Computed values

formula, space group, method, result
CuAg2N (copper silver nitride), C2/m, MACE-MPA-0 (machine-learned potential), E_form 0.7 eV per atom
Ba2NiCuAs2 (barium nickel copper arsenide), P-6m2, HSE06, theoretical energy gap 0.0 eV